At the DFT-r2SCAN level, monoclinic potassium metasilicate (K2SiO3) (P2_1/c) shows an effective mass of electrons along the crystallographic b axis of 0.50 m_e, a m_e* (25° from [101]) of 0.51 m_e and a m_e* (23° from [10−1]) of 0.54 m_e.